At the LAK on r2SCAN geometries level, an O atom (bonded to 2 Ga and 2 Zn; to 1 In, 1 Ga and 1 Zn without the defect; 3.91 Å from the defect) at interstitial H (charge -1; as a hydroxyl; nearest metals Ga at 2.4 Å, Ga at 2.4 Å, In at 2.6 Å, In at 2.7 Å and In at 2.9 Å) in amorphous InGaZnO4 (cooled at 3 K/ps) (remark: such values missed their lab check; a learned potential made the glass; metals trap two of the electrons, and in HSE06 such forms are almost never as stable as charge +1) shows an oxygen-17 quadrupolar coupling C_Q of -1.70 MHz.